| Compound | Case | Functional | Formation energy E_f [eV] |
|---|---|---|---|
| cubic TiC | V_Ti⁰ center, 32-atom cell, Ti-rich growth conditions | PBEsol | 9.08 |